Relaxed structures from a DFT study of Si on In's site at the In core of the Lomer edge dislocation in InP (F-43m)

They can include metastable forms and reference structures, such as a clean host or a free molecule. Learned potentials proposed many of the starting structures, and made any amorphous part.

The defect in the dipole's cell (In279P280Si, net moment 0.5 μB), relaxed in r2SCAN:
560
Lattice="20.6708 -20.9767 -2.0937 20.6722 20.9767 2.0832 0 0 16.707" pbc="T T T"
P 11.023 -5.4 -0.208
In 8.961 -6.872 -0.055
In 13.083 -6.872 -0.054
In 20.702 -18.759 -0.006
P 22.864 -17.262 -0.008
P 18.733 -17.198 -0.005
In 21.268 -12.773 -0.005
In 25.401 -12.811 -0.006
In 17.206 -12.643 -0.002
In 13.133 -12.454 -0.003
P 27.555 -11.357 -0.007
P 23.353 -11.265 -0.006
P 19.284 -11.203 -0.005
P 11.022 -11.101 0
P 15.226 -11.092 -0.001
In 17.206 -6.841 -0.004
In 21.207 -6.74 -0.007
In 25.364 -6.735 -0.007
In 29.588 -6.658 -0.007
In 33.799 -6.658 -0.008
P 6.92 -5.437 0.006
P 15.125 -5.438 0.005
P 19.126 -5.224 -0.007
P 23.239 -5.223 -0.007
P 27.418 -5.176 -0.006
P 35.969 -5.176 -0.009
P 31.693 -5.069 -0.007
In 9.659 -1.259 -0.006
In 12.384 -1.26 -0.005
In 1.565 -0.764 0.001
In 5.719 -0.848 0.007
In 16.325 -0.848 0.004
In 20.479 -0.764 -0.004
In 24.688 -0.732 -0.005
In 38.699 -0.732 -0.01
In 28.959 -0.647 -0.008
In 34.428 -0.648 -0.009
P 8.953 -8.268 2.048
P 13.091 -8.268 2.048
In 11.023 -4.107 2.036
P 20.227 -20.201 2.084
In 23.126 -15.787 2.081
In 19.005 -15.734 2.085
P 25.288 -14.326 2.078
P 21.116 -14.247 2.083
P 17.114 -14.074 2.086
In 19.299 -9.757 2.083
In 23.37 -9.762 2.083
In 27.552 -9.805 2.081
In 11.022 -9.684 2.077
In 15.193 -9.657 2.066
P 17.271 -8.254 2.085
P 25.455 -8.258 2.081
P 21.315 -8.221 2.081
P 29.621 -8.216 2.081
In 7.043 -4.02 2.096
In 15.002 -4.021 2.095
In 18.911 -3.766 2.086
In 23.024 -3.738 2.083
In 27.27 -3.66 2.082
In 36.118 -3.66 2.08
In 31.694 -3.513 2.081
P 9.058 -2.589 2.08
P 12.987 -2.589 2.083
P 5.245 -2.28 2.091
P 16.799 -2.28 2.088
P 20.887 -2.217 2.084
P 25.049 -2.203 2.083
P 38.338 -2.203 2.079
P 29.364 -2.11 2.081
P 34.023 -2.111 2.08
In 8.518 1.982 2.076
In 13.526 1.981 2.075
In 4.214 2.179 2.087
In 17.831 2.178 2.083
In 22.014 2.217 2.084
In 26.095 2.256 2.083
In 37.293 2.256 2.079
In 29.915 2.758 2.082
In 33.47 2.755 2.079
P 11.023 3.191 2.081
P 6.474 3.588 2.078
P 15.571 3.587 2.075
P 19.852 3.714 2.083
P 23.982 3.779 2.083
P 27.808 4.075 2.083
P 35.578 4.072 2.079
P 31.694 4.472 2.082
In 8.946 8.004 2.087
In 13.099 8.004 2.087
In 17.315 8.166 2.086
In 21.448 8.204 2.084
In 25.509 8.336 2.086
In 29.583 8.523 2.081
P 11.023 9.599 2.086
P 15.161 9.62 2.086
P 19.363 9.711 2.084
P 23.431 9.775 2.084
P 27.49 9.885 2.085
In 25.511 14.137 2.083
In 17.353 14.241 2.085
In 21.509 14.237 2.082
P 19.477 15.754 2.083
P 23.59 15.754 2.08
P 11.022 -5.519 4.136
In 20.699 -18.756 4.173
P 22.86 -17.259 4.171
P 18.73 -17.194 4.175
In 21.266 -12.773 4.171
In 25.403 -12.817 4.17
In 17.193 -12.627 4.166
In 13.13 -12.44 4.17
P 27.556 -11.36 4.169
P 23.354 -11.269 4.17
P 19.282 -11.202 4.171
P 11.022 -11.079 4.168
P 15.216 -11.066 4.158
In 8.952 -6.905 4.169
In 13.092 -6.905 4.169
In 17.202 -6.834 4.174
In 21.213 -6.744 4.171
In 25.367 -6.737 4.17
In 29.589 -6.659 4.169
In 33.798 -6.659 4.169
P 6.925 -5.439 4.178
P 15.119 -5.439 4.177
P 19.135 -5.229 4.173
P 23.244 -5.226 4.171
P 27.421 -5.177 4.17
P 35.966 -5.177 4.168
P 31.693 -5.069 4.169
In 9.653 -1.236 4.173
In 12.391 -1.236 4.177
In 1.56 -0.762 4.178
In 5.718 -0.845 4.179
In 16.326 -0.846 4.176
In 20.484 -0.762 4.173
In 24.691 -0.732 4.172
In 38.696 -0.731 4.167
In 28.961 -0.646 4.17
In 34.427 -0.647 4.169
P 7.938 0.604 4.173
P 14.106 0.604 4.172
P 3.751 0.737 4.176
P 18.293 0.737 4.172
P 22.488 0.775 4.173
P 26.696 0.841 4.172
P 36.692 0.84 4.168
P 30.575 1.381 4.172
P 32.809 1.377 4.169
In 11.023 4.793 4.173
In 6.662 5.088 4.17
In 15.383 5.087 4.168
In 19.59 5.189 4.172
In 23.711 5.243 4.173
In 27.696 5.508 4.172
In 35.691 5.505 4.168
In 31.694 5.823 4.17
P 8.924 6.431 4.173
P 13.122 6.431 4.172
P 17.428 6.65 4.17
P 21.6 6.729 4.171
P 25.601 6.904 4.174
P 29.59 7.138 4.172
P 33.798 7.137 4.171
In 11.023 11.163 4.175
In 15.165 11.171 4.174
In 19.347 11.215 4.173
In 23.417 11.221 4.171
In 27.524 11.32 4.151
P 17.261 12.718 4.173
P 25.445 12.723 4.171
P 13.096 12.76 4.174
P 21.401 12.756 4.17
In 19.692 17.24 4.173
In 23.805 17.212 4.174
P 21.829 18.76 4.172
P 27.5 9.911 6.244
P 20.228 -20.203 6.26
In 23.124 -15.786 6.26
In 18.997 -15.723 6.261
P 25.287 -14.326 6.261
P 21.114 -14.245 6.26
P 17.106 -14.057 6.261
In 19.303 -9.756 6.259
In 23.373 -9.764 6.258
In 27.553 -9.806 6.257
In 11.022 -9.684 6.262
In 15.213 -9.682 6.261
P 8.929 -8.306 6.262
P 13.115 -8.306 6.262
P 17.276 -8.255 6.26
P 25.457 -8.26 6.258
P 21.321 -8.223 6.259
P 29.621 -8.217 6.257
In 11.022 -4.132 6.263
In 7.052 -4.016 6.263
In 14.993 -4.017 6.262
In 18.909 -3.764 6.26
In 23.024 -3.739 6.259
In 27.27 -3.661 6.258
In 36.117 -3.661 6.256
In 31.694 -3.514 6.257
P 9.069 -2.589 6.26
P 12.975 -2.59 6.264
P 5.247 -2.281 6.264
P 16.796 -2.281 6.261
P 20.888 -2.218 6.26
P 25.05 -2.205 6.26
P 38.337 -2.204 6.255
P 29.365 -2.111 6.258
P 34.022 -2.112 6.257
In 8.509 2 6.263
In 13.535 2 6.263
In 4.21 2.182 6.265
In 17.835 2.181 6.261
In 22.017 2.22 6.262
In 26.098 2.259 6.261
In 37.29 2.258 6.257
In 29.915 2.761 6.261
In 33.47 2.758 6.258
P 11.023 3.196 6.263
P 6.464 3.6 6.264
P 15.581 3.599 6.262
P 19.856 3.717 6.262
P 23.985 3.783 6.263
P 27.81 4.078 6.262
P 35.576 4.076 6.259
P 31.694 4.475 6.26
In 8.946 7.999 6.263
In 13.099 8 6.262
In 17.314 8.159 6.261
In 21.45 8.204 6.26
In 25.522 8.352 6.253
In 29.586 8.537 6.255
P 11.023 9.595 6.262
P 15.16 9.617 6.262
P 19.362 9.708 6.26
P 23.433 9.776 6.26
In 25.514 14.144 6.26
In 17.349 14.239 6.261
In 21.503 14.234 6.26
P 23.581 15.748 6.26
P 19.472 15.752 6.261
In 20.701 -18.757 8.347
P 22.864 -17.262 8.348
P 18.732 -17.195 8.346
In 21.265 -12.771 8.348
In 25.399 -12.81 8.346
P 27.555 -11.357 8.346
P 23.351 -11.265 8.348
P 19.281 -11.201 8.348
In 17.202 -6.834 8.347
In 21.213 -6.744 8.347
In 25.367 -6.738 8.346
In 29.589 -6.659 8.345
In 33.798 -6.659 8.345
P 6.925 -5.439 8.348
P 15.12 -5.439 8.347
P 19.135 -5.229 8.347
P 23.244 -5.226 8.347
P 27.421 -5.177 8.347
P 35.966 -5.178 8.344
P 31.693 -5.07 8.345
In 9.653 -1.235 8.347
In 5.718 -0.846 8.349
In 16.326 -0.846 8.346
In 20.483 -0.763 8.348
In 24.692 -0.733 8.348
In 38.696 -0.732 8.343
In 28.961 -0.648 8.346
In 34.427 -0.648 8.345
P 18.293 0.736 8.349
P 22.488 0.773 8.349
P 26.696 0.839 8.348
P 36.692 0.839 8.344
P 30.575 1.379 8.347
P 32.809 1.376 8.345
In 23.72 5.254 8.348
In 27.699 5.516 8.348
In 35.688 5.514 8.344
In 31.694 5.832 8.346
P 21.602 6.731 8.349
P 25.609 6.921 8.348
P 33.796 7.15 8.345
P 29.591 7.15 8.346
In 11.023 11.162 8.35
In 15.163 11.171 8.35
In 19.343 11.213 8.348
In 23.413 11.222 8.348
In 27.503 11.295 8.347
P 17.259 12.717 8.349
P 25.441 12.722 8.347
P 21.395 12.754 8.348
In 19.692 17.239 8.349
In 23.807 17.213 8.348
P 21.828 18.759 8.348
In 17.193 -12.626 8.355
In 13.129 -12.439 8.353
P 11.022 -11.079 8.357
P 15.215 -11.066 8.364
In 8.953 -6.905 8.355
In 13.091 -6.905 8.355
P 11.022 -5.519 8.39
In 12.392 -1.236 8.351
In 1.561 -0.763 8.353
P 7.938 0.604 8.354
P 14.106 0.604 8.354
P 3.751 0.737 8.353
In 11.023 4.793 8.353
In 6.662 5.088 8.358
In 15.384 5.088 8.356
In 19.592 5.19 8.351
P 8.923 6.431 8.354
P 13.122 6.431 8.353
P 17.429 6.65 8.353
P 13.095 12.76 8.35
P 20.231 -20.203 10.436
In 23.126 -15.786 10.435
In 19.005 -15.734 10.435
P 25.285 -14.32 10.435
P 21.116 -14.246 10.436
P 17.114 -14.074 10.434
In 19.298 -9.757 10.437
In 23.369 -9.76 10.437
In 27.551 -9.804 10.434
In 11.022 -9.683 10.448
P 17.271 -8.254 10.436
P 25.455 -8.258 10.436
P 21.314 -8.22 10.438
P 29.62 -8.215 10.434
In 7.043 -4.02 10.43
In 15.002 -4.021 10.429
In 18.911 -3.766 10.434
In 23.023 -3.738 10.435
In 27.27 -3.661 10.435
In 36.118 -3.661 10.432
In 31.694 -3.514 10.434
P 9.058 -2.588 10.441
P 12.987 -2.588 10.444
P 5.245 -2.281 10.437
P 16.799 -2.28 10.433
P 20.887 -2.218 10.436
P 25.049 -2.204 10.436
P 38.338 -2.204 10.432
P 29.364 -2.111 10.435
P 34.023 -2.112 10.434
In 4.214 2.179 10.442
In 17.831 2.179 10.438
In 22.015 2.219 10.436
In 26.097 2.258 10.435
In 37.291 2.258 10.431
In 29.915 2.76 10.434
In 33.47 2.757 10.431
P 11.023 3.192 10.445
P 15.571 3.588 10.448
P 19.853 3.715 10.439
P 23.984 3.782 10.434
P 27.809 4.078 10.433
P 35.577 4.075 10.43
P 31.694 4.474 10.431
In 8.946 8.005 10.439
In 13.099 8.005 10.438
In 17.317 8.166 10.438
In 21.452 8.206 10.437
In 25.523 8.352 10.442
In 29.587 8.538 10.438
P 11.023 9.598 10.439
P 15.161 9.62 10.439
P 19.365 9.712 10.438
P 23.434 9.777 10.437
P 27.501 9.911 10.45
In 25.515 14.144 10.434
In 17.349 14.239 10.438
In 21.503 14.233 10.436
P 23.581 15.748 10.435
P 19.472 15.751 10.437
In 15.193 -9.657 10.457
P 8.953 -8.267 10.477
P 13.091 -8.268 10.477
In 11.023 -4.106 10.491
In 8.518 1.981 10.451
In 13.527 1.981 10.45
P 6.474 3.588 10.45
In 20.702 -18.758 12.524
P 22.864 -17.26 12.524
P 18.733 -17.197 12.525
In 21.268 -12.773 12.525
In 25.401 -12.81 12.524
In 17.206 -12.642 12.523
In 13.133 -12.454 12.526
P 27.555 -11.356 12.523
P 23.352 -11.264 12.524
P 19.284 -11.203 12.525
P 11.022 -11.101 12.525
P 15.226 -11.092 12.523
In 17.205 -6.841 12.525
In 21.206 -6.74 12.527
In 25.363 -6.735 12.524
In 29.588 -6.658 12.523
In 33.799 -6.658 12.523
P 6.919 -5.438 12.519
P 15.125 -5.438 12.519
P 19.126 -5.224 12.528
P 23.238 -5.223 12.525
P 27.418 -5.176 12.524
P 35.969 -5.176 12.522
P 31.693 -5.069 12.522
In 9.659 -1.261 12.53
In 12.384 -1.258 12.531
In 1.564 -0.763 12.528
In 5.719 -0.848 12.521
In 16.326 -0.848 12.518
In 20.48 -0.764 12.524
In 24.689 -0.732 12.524
In 38.699 -0.732 12.519
In 28.96 -0.647 12.523
In 34.428 -0.648 12.522
P 3.755 0.735 12.532
P 18.289 0.735 12.528
P 22.484 0.773 12.525
P 26.694 0.839 12.523
P 36.694 0.839 12.52
P 30.575 1.38 12.522
P 32.809 1.376 12.52
In 11.023 4.802 12.525
In 6.66 5.098 12.528
In 15.386 5.098 12.526
In 19.59 5.191 12.526
In 23.711 5.244 12.523
In 27.696 5.508 12.523
In 35.691 5.506 12.519
In 31.694 5.823 12.521
P 8.923 6.437 12.528
P 13.122 6.437 12.528
P 17.431 6.656 12.527
P 21.6 6.731 12.525
P 25.601 6.904 12.522
P 29.59 7.138 12.52
P 33.798 7.137 12.519
In 11.023 11.165 12.528
In 15.165 11.173 12.527
In 19.347 11.216 12.527
In 23.418 11.221 12.525
In 27.524 11.32 12.542
P 17.261 12.719 12.527
P 25.445 12.723 12.522
P 13.096 12.761 12.528
P 21.401 12.757 12.527
In 19.692 17.239 12.525
In 23.805 17.211 12.522
P 21.829 18.759 12.524
In 8.962 -6.87 12.579
In 13.082 -6.871 12.579
P 7.95 0.577 12.553
P 14.094 0.577 12.553
P 11.022 -5.397 12.736
P 20.232 -20.204 14.612
In 23.126 -15.786 14.612
In 19.005 -15.734 14.614
P 25.285 -14.32 14.612
P 21.116 -14.247 14.613
P 17.114 -14.073 14.614
In 19.305 -9.759 14.613
In 23.372 -9.761 14.613
In 27.552 -9.804 14.612
In 11.022 -9.71 14.616
In 15.227 -9.699 14.615
P 8.926 -8.335 14.616
P 13.119 -8.335 14.616
P 17.277 -8.258 14.614
P 25.456 -8.257 14.612
P 21.318 -8.221 14.613
P 29.621 -8.215 14.611
In 7.098 -4.056 14.615
Si 11.023 -4.117 14.618
In 14.946 -4.056 14.616
In 18.859 -3.761 14.614
In 23.001 -3.736 14.613
In 27.261 -3.66 14.612
In 36.126 -3.66 14.61
In 31.694 -3.514 14.611
P 9.247 -2.766 14.616
P 12.798 -2.765 14.616
P 5.329 -2.287 14.617
P 16.716 -2.287 14.615
P 20.849 -2.223 14.613
P 25.034 -2.206 14.613
P 38.353 -2.206 14.608
P 29.36 -2.111 14.611
P 34.027 -2.112 14.61
In 8.515 2.012 14.616
In 13.529 2.013 14.616
In 4.214 2.182 14.618
In 17.831 2.181 14.614
In 22.014 2.219 14.613
In 26.095 2.257 14.612
In 37.293 2.256 14.608
In 29.915 2.758 14.612
In 33.47 2.755 14.609
P 11.023 3.205 14.616
P 6.466 3.603 14.617
P 15.579 3.602 14.615
P 19.852 3.716 14.615
P 23.982 3.78 14.612
P 27.808 4.075 14.612
P 35.577 4.072 14.608
P 31.694 4.472 14.609
In 8.947 8.006 14.617
In 13.099 8.006 14.616
In 17.315 8.167 14.615
In 21.448 8.205 14.614
In 25.51 8.336 14.61
In 29.583 8.523 14.611
P 11.023 9.6 14.616
P 15.161 9.621 14.616
P 19.364 9.712 14.614
P 23.432 9.775 14.613
P 27.49 9.886 14.609
In 25.51 14.136 14.611
In 17.353 14.241 14.616
In 21.509 14.237 14.616
P 19.477 15.754 14.615
P 23.59 15.754 14.616
P 7.949 0.578 16.68
P 14.094 0.577 16.68
P 3.756 0.734 16.704
P 18.288 0.734 16.7
P 22.484 0.772 16.701
P 26.693 0.839 16.7
P 36.694 0.839 16.697
P 30.575 1.379 16.7
P 32.809 1.376 16.698
In 11.023 4.802 16.707
In 6.66 5.098 16.706
In 15.385 5.098 16.704
In 19.59 5.191 16.703
In 23.711 5.244 16.702
In 27.694 5.506 16.701
In 35.693 5.504 16.697
In 31.694 5.821 16.699
P 8.923 6.437 16.705
P 13.122 6.436 16.704
P 17.431 6.656 16.704
P 21.6 6.73 16.702
P 25.601 6.906 16.701
P 29.589 7.135 16.7
P 33.799 7.134 16.698
In 11.023 11.165 16.705
In 15.164 11.173 16.705
In 19.344 11.215 16.703
In 23.411 11.219 16.702
In 27.49 11.278 16.7
P 17.26 12.719 16.704
P 25.44 12.72 16.701
P 13.095 12.762 16.705
P 21.398 12.756 16.702
In 19.715 17.241 16.703
In 23.857 17.216 16.702
P 21.867 18.755 16.701
